Simulation summary

formula; system; method; remark; result
otherwise clean Si(001)-(2×1) with one subsurface Ge atom directly below the reaction site; "reaction BH2* → BH* + H* (decomposition of an adsorbed fragment; the group's H moves to a surface Si atom that is three or more bonds from its site, and its B atom bonds to a surface Si atom that is two bonds from its site) at the two atoms of one dimer (Si-BH2 and Si-H), slab model with a 2.36 nm² lateral cell"; transition-state theory on r2SCAN+rVV10; "this method missed its lab check on barriers; a spin crossing wasn't calculated; a structure isn't fully relaxed; the path was followed in a higher electronic state; the surface rearranged as it relaxed"; "log10 of k in 1/s for the activated step at a temperature of 400 °C -0.5; log10 of k in 1/s for the activated step at a temperature of 600 °C 2.7; log10 of k in 1/s for the activated step at a temperature of 800 °C 4.8; log10 of k in 1/s for the activated step at a temperature of 1000 °C 6.2"
2×1-reconstructed Si(001) with rebonded SB steps, otherwise H-terminated; reaction SiH2Cl2(g) → SiHCl2* + H* (dissociative adsorption) at the two atoms of the upper terrace's last dimer (bare Si and bare Si), slab model with a 4.73 nm² lateral cell; transition-state theory on HSE06-D3(BJ)//r2SCAN+rVV10 with a CCSD(T) cluster correction; r2SCAN+rVV10 missed its lab check on barriers; "lg(k/s⁻¹), adsorbed state → TS, at 800 °C 9.3; lg(k/s⁻¹), adsorbed state → TS, at 1000 °C 9.6"
non-crystalline SiO2 with 4.1 surface OH per nm²; reaction OH* + EtSH → SEt* + H2O (surface group's replacement), slab model with a 1.45 nm² lateral cell; transition-state theory on rev-vdW-DF2//r2SCAN+rVV10; "not checked against measurements; one patch of a glass that a learned potential made"; "lg(k/s⁻¹), adsorbed state → TS, at 300 °C -3.2; lg(k/s⁻¹), adsorbed state → TS, at 400 °C -1.0"